{"formula": "TaBe12", "sg": "I4/mmm", "case": "r2SCAN structure", "xc": "HSE06 + Boltzmann transport with a constant mean free path", "remark": "the same calculation in r2SCAN missed its lab check", "ordinary weak-field Hall coefficient at 295 K (negative if electron-like) (field along a) [×10⁻¹⁰ m³/C]": 3.16, "ordinary weak-field Hall coefficient at 295 K (negative if electron-like) (field along c) [×10⁻¹⁰ m³/C]": 2.97, "ordinary weak-field Hall coefficient at 295 K (negative if electron-like) (averaged over directions) [×10⁻¹⁰ m³/C]": 3.10}
{"formula": "aurostibite (gold diantimonide)", "case": "r2SCAN-optimized geometry", "xc": "LAK + Boltzmann transport with a constant mean free path", "remark": "the same calculation in r2SCAN missed its lab check", "ordinary weak-field Hall coefficient at 295 K (negative if electron-like) [×10⁻¹⁰ m³/C]": -1.08}
{"formula": "BaPd2As2", "sg": "P4/mmm", "case": "r2SCAN-optimized geometry", "xc": "PBEsol + Boltzmann transport with a constant mean free path", "remark": "the same calculation in r2SCAN missed its lab check", "ordinary weak-field Hall coefficient at 295 K (negative if electron-like) (field along a) [×10⁻¹⁰ m³/C]": 2.33, "ordinary weak-field Hall coefficient at 295 K (negative if electron-like) (field along c) [×10⁻¹⁰ m³/C]": -0.545, "ordinary weak-field Hall coefficient at 295 K (negative if electron-like) (averaged over directions) [×10⁻¹⁰ m³/C]": 1.38}
{"formula": "CrB-type YGe", "case": "at the r2SCAN equilibrium geometry, lattice constants ordered c < a < b", "xc": "LAK + Boltzmann transport with a constant mean free path", "remark": "the same calculation in r2SCAN missed its lab check; a component's sign depends on the scattering that is assumed; so anisotropic that a polycrystal's value can lie far from the mean", "ordinary weak-field Hall coefficient at 295 K (negative if electron-like) (field along a) [×10⁻¹⁰ m³/C]": 0.006, "ordinary weak-field Hall coefficient at 295 K (negative if electron-like) (field along b) [×10⁻¹⁰ m³/C]": 2.41, "ordinary weak-field Hall coefficient at 295 K (negative if electron-like) (field along c) [×10⁻¹⁰ m³/C]": 6.00, "ordinary weak-field Hall coefficient at 295 K (negative if electron-like) (averaged over directions) [×10⁻¹⁰ m³/C]": 2.81}
{"formula": "Ba2Bi3", "sg": "Immm", "case": "r2SCAN structure, axes a < b < c", "xc": "r2SCAN + SOC + Boltzmann transport with a constant relaxation time", "remark": "the same calculation in r2SCAN missed its lab check on Hall coefficients for a constant mean free path; without dispersion, so weakly bound layers or chains may lie too far apart; a component's sign depends on the scattering that is assumed; so anisotropic that a polycrystal's value can lie far from the mean", "ordinary weak-field Hall coefficient at 295 K (negative if electron-like) (field along a) [×10⁻¹⁰ m³/C]": -5.87, "ordinary weak-field Hall coefficient at 295 K (negative if electron-like) (field along b) [×10⁻¹⁰ m³/C]": 0.854, "ordinary weak-field Hall coefficient at 295 K (negative if electron-like) (field along c) [×10⁻¹⁰ m³/C]": 8.26, "ordinary weak-field Hall coefficient at 295 K (negative if electron-like) (averaged over directions) [×10⁻¹⁰ m³/C]": 1.08}
{"formula": "bcc barium", "case": "r2SCAN-optimized geometry", "xc": "LAK + Boltzmann transport with a constant relaxation time", "remark": "the same calculation in r2SCAN missed its lab check on Hall coefficients for a constant mean free path; the structure isn't fully relaxed", "ordinary weak-field Hall coefficient at 295 K (negative if electron-like) [×10⁻¹⁰ m³/C]": 6.95}
{"formula": "YRuSi", "sg": "Pnma", "case": "r2SCAN-relaxed structure, b < a < c", "xc": "r2SCAN + SOC + Boltzmann transport with a constant mean free path", "remark": "the same calculation in r2SCAN missed its lab check; so anisotropic that a polycrystal's value can lie far from the mean", "ordinary weak-field Hall coefficient at 295 K (negative if electron-like) (field along a) [×10⁻¹⁰ m³/C]": 4.05, "ordinary weak-field Hall coefficient at 295 K (negative if electron-like) (field along b) [×10⁻¹⁰ m³/C]": 9.56, "ordinary weak-field Hall coefficient at 295 K (negative if electron-like) (field along c) [×10⁻¹⁰ m³/C]": 5.89, "ordinary weak-field Hall coefficient at 295 K (negative if electron-like) (averaged over directions) [×10⁻¹⁰ m³/C]": 6.50}
{"formula": "tetragonal TaRu", "case": "r2SCAN-optimized geometry", "xc": "HSE06 + Boltzmann transport with a constant relaxation time", "remark": "the same calculation in r2SCAN missed its lab check on Hall coefficients for a constant mean free path; the lattice has imaginary phonons at 295 K in one or more functionals; the mean Hall coefficient's sign depends on the scattering that is assumed", "ordinary weak-field Hall coefficient at 295 K (negative if electron-like) (field along a) [×10⁻¹⁰ m³/C]": -0.156, "ordinary weak-field Hall coefficient at 295 K (negative if electron-like) (field along c) [×10⁻¹⁰ m³/C]": -0.327, "ordinary weak-field Hall coefficient at 295 K (negative if electron-like) (averaged over directions) [×10⁻¹⁰ m³/C]": -0.213}
{"formula": "Rb3Cu8S6", "sg": "C2/m", "case": "r2SCAN-relaxed structure, b < c < a", "xc": "LAK + Boltzmann transport with a constant relaxation time", "remark": "the same calculation in r2SCAN missed its lab check on Hall coefficients for a constant mean free path; so anisotropic that a polycrystal's value can lie far from the mean", "ordinary weak-field Hall coefficient at 295 K (negative if electron-like) (averaged over directions) [×10⁻¹⁰ m³/C]": -7.83}
{"formula": "LaOsGe3", "sg": "I4mm", "case": "r2SCAN structure", "xc": "PBEsol + Boltzmann transport with a constant relaxation time", "remark": "the same calculation in r2SCAN missed its lab check on Hall coefficients for a constant mean free path", "ordinary weak-field Hall coefficient at 295 K (negative if electron-like) (field along a) [×10⁻¹⁰ m³/C]": 3.46, "ordinary weak-field Hall coefficient at 295 K (negative if electron-like) (field along c) [×10⁻¹⁰ m³/C]": 4.74, "ordinary weak-field Hall coefficient at 295 K (negative if electron-like) (averaged over directions) [×10⁻¹⁰ m³/C]": 3.89}
{"formula": "MgAg2In", "sg": "Fm-3m", "case": "r2SCAN-optimized geometry", "xc": "r2SCAN + Boltzmann transport with a constant mean free path", "remark": "this method missed its lab check; the lattice has imaginary phonons at 295 K in one or more functionals", "ordinary weak-field Hall coefficient at 295 K (negative if electron-like) [×10⁻¹⁰ m³/C]": 2.35}
{"formula": "TiS", "sg": "P-6m2", "case": "r2SCAN structure", "xc": "LAK + Boltzmann transport with a constant relaxation time", "remark": "the same calculation in r2SCAN missed its lab check on Hall coefficients for a constant mean free path; a component's sign depends on the scattering that is assumed", "ordinary weak-field Hall coefficient at 295 K (negative if electron-like) (field along a) [×10⁻¹⁰ m³/C]": 129, "ordinary weak-field Hall coefficient at 295 K (negative if electron-like) (field along c) [×10⁻¹⁰ m³/C]": 75.8, "ordinary weak-field Hall coefficient at 295 K (negative if electron-like) (averaged over directions) [×10⁻¹⁰ m³/C]": 111}
{"formula": "Al8Mo3", "sg": "C2/m", "case": "r2SCAN-relaxed structure, b < a < c", "xc": "PBEsol + Boltzmann transport with a constant relaxation time", "remark": "the same calculation in r2SCAN missed its lab check on Hall coefficients for a constant mean free path; its Fermi surface is small, so slight doping could change this greatly; it has a gap, or nearly one, in some functional, so may be no metal; a component's sign depends on the scattering that is assumed", "ordinary weak-field Hall coefficient at 295 K (negative if electron-like) (averaged over directions) [×10⁻¹⁰ m³/C]": -458}
{"formula": "Zr5GaSn3", "sg": "P6_3/mcm", "case": "r2SCAN-optimized geometry", "xc": "r2SCAN + SOC + Boltzmann transport with a constant relaxation time", "remark": "the same calculation in r2SCAN missed its lab check on Hall coefficients for a constant mean free path; the mean Hall coefficient's sign depends on the scattering that is assumed; may not be converged; so anisotropic that a polycrystal's value can lie far from the mean", "ordinary weak-field Hall coefficient at 295 K (negative if electron-like) (field along a) [×10⁻¹⁰ m³/C]": 0.505, "ordinary weak-field Hall coefficient at 295 K (negative if electron-like) (field along c) [×10⁻¹⁰ m³/C]": 4.63, "ordinary weak-field Hall coefficient at 295 K (negative if electron-like) (averaged over directions) [×10⁻¹⁰ m³/C]": 1.88}
{"formula": "BaAu2Sb2", "sg": "P2_1/m", "case": "r2SCAN-relaxed structure, b < a < c", "xc": "PBEsol + Boltzmann transport with a constant mean free path", "remark": "the same calculation in r2SCAN missed its lab check; without dispersion, so weakly bound layers or chains may lie too far apart; so anisotropic that a polycrystal's value can lie far from the mean", "ordinary weak-field Hall coefficient at 295 K (negative if electron-like) (averaged over directions) [×10⁻¹⁰ m³/C]": 2.47}
{"formula": "La3Nb2N6", "sg": "I4/mmm", "case": "r2SCAN-optimized geometry", "xc": "LAK + Boltzmann transport with a constant relaxation time", "remark": "the same calculation in r2SCAN missed its lab check on Hall coefficients for a constant mean free path; so anisotropic that a polycrystal's value can lie far from the mean; numerically unsure, as it hardly conducts in one direction", "ordinary weak-field Hall coefficient at 295 K (negative if electron-like) (field along a) [×10⁻¹⁰ m³/C]": -5.38, "ordinary weak-field Hall coefficient at 295 K (negative if electron-like) (field along c) [×10⁻¹⁰ m³/C]": -12.0, "ordinary weak-field Hall coefficient at 295 K (negative if electron-like) (averaged over directions) [×10⁻¹⁰ m³/C]": -7.57}
{"formula": "BaAg", "sg": "Pnma", "case": "r2SCAN-relaxed structure, b < c < a", "xc": "r2SCAN + SOC + Boltzmann transport with a constant mean free path", "remark": "the same calculation in r2SCAN missed its lab check; the mean Hall coefficient's sign depends on the scattering that is assumed", "ordinary weak-field Hall coefficient at 295 K (negative if electron-like) (field along a) [×10⁻¹⁰ m³/C]": 0.379, "ordinary weak-field Hall coefficient at 295 K (negative if electron-like) (field along b) [×10⁻¹⁰ m³/C]": -6.22, "ordinary weak-field Hall coefficient at 295 K (negative if electron-like) (field along c) [×10⁻¹⁰ m³/C]": 0.090, "ordinary weak-field Hall coefficient at 295 K (negative if electron-like) (averaged over directions) [×10⁻¹⁰ m³/C]": -1.92}
{"formula": "L12 TiRh3", "xc": "RPBE + Boltzmann transport with electron-phonon scattering", "remark": "the same calculation in r2SCAN missed its lab check on Hall coefficients for a constant mean free path", "ordinary weak-field Hall coefficient at 295 K (negative if electron-like) [×10⁻¹⁰ m³/C]": 2.65, "phonon-limited Hall mobility at 295 K [cm²/(V s)]": 19}
{"formula": "Sr2Rh", "sg": "Fm-3m", "case": "r2SCAN structure", "xc": "r2SCAN + SOC + Boltzmann transport with a constant relaxation time", "remark": "the same calculation in r2SCAN missed its lab check on Hall coefficients for a constant mean free path; the lattice has imaginary phonons at 295 K in one or more functionals", "ordinary weak-field Hall coefficient at 295 K (negative if electron-like) [×10⁻¹⁰ m³/C]": -2.80}
{"formula": "ScNi", "sg": "Pm-3m", "case": "r2SCAN-optimized geometry", "xc": "PBEsol + Boltzmann transport with a constant mean free path", "remark": "the same calculation in r2SCAN missed its lab check", "ordinary weak-field Hall coefficient at 295 K (negative if electron-like) [×10⁻¹⁰ m³/C]": -0.500}
{"formula": "theta-tantalum nitride", "case": "r2SCAN-optimized geometry", "xc": "HSE06 + Boltzmann transport with a constant mean free path", "remark": "the same calculation in r2SCAN missed its lab check; its Fermi surface is small, so slight doping could change this greatly", "ordinary weak-field Hall coefficient at 295 K (negative if electron-like) (field along a) [×10⁻¹⁰ m³/C]": 102, "ordinary weak-field Hall coefficient at 295 K (negative if electron-like) (field along c) [×10⁻¹⁰ m³/C]": 128, "ordinary weak-field Hall coefficient at 295 K (negative if electron-like) (averaged over directions) [×10⁻¹⁰ m³/C]": 111}
{"formula": "MgNi2Sn", "sg": "Fm-3m", "case": "r2SCAN structure", "xc": "r2SCAN + Boltzmann transport with a constant mean free path", "remark": "this method missed its lab check", "ordinary weak-field Hall coefficient at 295 K (negative if electron-like) [×10⁻¹⁰ m³/C]": 0.631}
{"formula": "Y6Pt13Al4", "sg": "Im-3m", "case": "r2SCAN structure", "xc": "r2SCAN + SOC + Boltzmann transport with a constant relaxation time", "remark": "the same calculation in r2SCAN missed its lab check on Hall coefficients for a constant mean free path", "ordinary weak-field Hall coefficient at 295 K (negative if electron-like) [×10⁻¹⁰ m³/C]": -5.12}
{"formula": "CuTe2", "sg": "Pa-3", "case": "r2SCAN structure", "xc": "r2SCAN + SOC + Boltzmann transport with a constant mean free path", "remark": "the same calculation in r2SCAN missed its lab check", "ordinary weak-field Hall coefficient at 295 K (negative if electron-like) [×10⁻¹⁰ m³/C]": 0.130}